DFT results

Calculations on CaPbHf2O6 (P4/mmm) with DFT-LDA (remark: doubtful) yield a directionally averaged hole effective mass (harmonic mean) of 1.780 mₑ.

With DFT (PBEsol), we obtain for BaCaHf2O6 (Pm, No. 6) (remark: doubtful) a directionally averaged hole effective mass (harmonic mean) of 1.681 mₑ.

Calculations on TaNbO5 (Pmn21, No. 31) (under biaxial strain of +1.5% in the (001) plane) with DFT-LDA yield a directionally averaged hole effective mass (harmonic mean) of 2.155 mₑ, a strain energy per atom of 5.766 meV per atom and a mean in-plane stress σ_∥ (positive = tensile) of 4.619 GPa.

Calculations on BaSrHf2O6 (P4/mmm) with r2SCAN meta-GGA (remark: doubtful) yield a directionally averaged hole effective mass (harmonic mean) of 1.235 mₑ.

Calculations on Sc2AlGaO6 (Cm) (-1.2% biaxial strain in the (010) plane) with optB88-vdW (remark: doubtful) yield a directionally averaged hole effective mass (harmonic mean) of 1.962 mₑ.

With r2SCAN meta-GGA, we obtain for a sheet of TlI (+0.5% biaxial strain in its plane) a directionally averaged hole effective mass (harmonic mean) of 0.370 mₑ.

With DFT (PBEsol), we obtain for CdMg4S5 (R3m, No. 160) a directionally averaged hole effective mass (harmonic mean) of 0.598 mₑ.

Calculations on Mo4SeTe7 (Pm) (+3% biaxial strain in the (001) plane, other dimensions held) with DFT-LDA yield a directionally averaged hole effective mass (harmonic mean) of 1.185 mₑ.